compound	symmetry	system	method	remark	result
ilmenite-type MnGeO3	R-3	at 300 K	r2SCAN+U	-	intragrain lattice thermal conductivity along a for a grain size of 100 nm 7.2 W m-1 K-1; lattice thermal conductivity along the b axis within a single 100 nm grain 7.2 W m-1 K-1; single-grain lattice thermal conductivity κ$_l$ (c axis, 100 nm grain) 4.9 W m-1 K-1
V$_3$MoP$_6$O$_{24}$	P1	-	r2SCAN+U and HSE06	-	total (electronic + ionic) dielectric constant 17.2
In2S3	Cmc21	at 300 K	r2SCAN+rVV10	-	median phonon group velocity (heat-carrying modes, minimum-κ direction) 1.4 km s⁻¹; median relaxation time τ of the heat carriers in the most thermally resistive direction 59 ps
MgBi$_2$F$_{12}$	P-1	at 300 K	r2SCAN+rVV10	-	50% quantile of the κ$_L$-weighted phonon frequency distribution for a 100 nm grain size 42 cm⁻¹; 90% quantile of the κ$_L$-weighted phonon frequency distribution for a 100 nm grain size 184 cm⁻¹
BaHfAs$_2$O$_8$	C2/m	valence-band holes	r2SCAN + SOC	-	Seebeck coefficient (1e+18 cm⁻³ doping, 600 K) 794 μV K⁻¹; Seebeck coefficient (1e+19 cm⁻³ doping, 600 K) 596 μV K⁻¹; Seebeck coefficient (1e+20 cm⁻³ doping, 600 K) 398 μV K⁻¹; Seebeck coefficient (1e+21 cm⁻³ doping, 600 K) 202 μV K⁻¹
Cd4ZnSe5	R3m	electrons	HSE06 + SOC	-	Seebeck coefficient (1e+18 cm⁻³ doping, 900 K) -368 μV K⁻¹; Seebeck coefficient (1e+19 cm⁻³ doping, 900 K) -184 μV K⁻¹; Seebeck coefficient (1e+20 cm⁻³ doping, 900 K) -61 μV K⁻¹
SrB$_2$S$_4$	P2$_1$/c	valence-band holes	r2SCAN + SOC	-	maximum S²σ/τ at 300 K 13 ×10¹⁰ W/(m K² s); maximum S²σ/τ at 600 K 18 ×10¹⁰ W/(m K² s); maximum S²σ/τ at 900 K 19 ×10¹⁰ W/(m K² s)
BaFe$_2$P$_2$O$_8$	P1	-	r2SCAN+U and HSE06	-	max. thickness-shear k² 2.9 %; largest effective transverse piezoelectric coefficient of a clamped film 0.43 C m⁻²; max. energy harvesting FoM 2.1 GPa
Ba3SrIr2O9	C2/c	-	r2SCAN	-	Ir–O nearest-neighbor distance 1.91 Å; Sr–O nearest-neighbor distance 2.36 Å; Ba–O nearest-neighbor distance 2.69 Å
NH4TiOF3	Pma2	-	r2SCAN and r2SCAN+rVV10	has imaginary modes	high-frequency relative permittivity 3.18; optical refractive index 1.78; optical birefringence 0.454; sub-bandgap reflectance 0.079; electronic polarizability α$_e$ 8.86 Å³ per formula unit; highest LO frequency of the IR-active modes 3450 cm⁻¹
Cd2TeS	R3m	electrons	HSE06 + SOC	-	Seebeck coefficient (1e+18 cm⁻³ doping, 600 K) -332 μV K⁻¹; Seebeck coefficient (1e+19 cm⁻³ doping, 600 K) -155 μV K⁻¹; Seebeck coefficient (1e+20 cm⁻³ doping, 600 K) -52 μV K⁻¹
BeAs$_2$	P2$_1$/c	n-type carriers	HSE06 + SOC	-	Seebeck coefficient (1e+18 cm⁻³ doping, 600 K) -632 μV K⁻¹; Seebeck coefficient (1e+19 cm⁻³ doping, 600 K) -434 μV K⁻¹; Seebeck coefficient (1e+20 cm⁻³ doping, 600 K) -239 μV K⁻¹; Seebeck coefficient (1e+21 cm⁻³ doping, 600 K) -62 μV K⁻¹
NiKP$_3$O$_9$	R3	at 600 K	r2SCAN+U	-	lattice thermal conductivity 1.8 W m-1 K-1; lattice thermal conductivity κ$_{pure}$ of isotopically pure material 1.8 W m-1 K-1; κ$_{ph}$ with boundary scattering for 100 nm grains 1.6 W m-1 K-1; lattice thermal diffusivity α$_L$ 0.76 mm²/s; volumetric specific heat at constant volume 2.41 MJ/(m³ K); heat-capacity-weighted anharmonic phonon linewidth as a percentage of frequency 3.8
SrAlSiN3	P21	-	r2SCAN	-	band center of the strongest IR absorption 719 cm⁻¹; integrated intensity of the strongest infrared absorption band 845 km/mol; summed IR intensity ΣI_IR 6849 km/mol; highest LO frequency of the IR-active modes 1047 cm⁻¹
In$_4$MnMgSe$_8$	R3m	at 300 K	r2SCAN+rVV10	-	third- to second-order force ratio F$_3$/F$_2$ in percent at classical thermal displacements 21; percentage of the inverse lifetime of heat-carrying phonons due to four-phonon collisions 9; percentage contribution of tunneling to thermal conductivity 8
TaSbF$_{10}$	P-1	valence-band holes	r2SCAN + SOC	The holes are so heavy that they may hop rather than move in bands, which the calculation assumes	maximum S²σ/τ at 300 K 3.9 ×10¹⁰ W/(m K² s); maximum S²σ/τ at 600 K 5.4 ×10¹⁰ W/(m K² s); maximum S²σ/τ at 900 K 5.6 ×10¹⁰ W/(m K² s)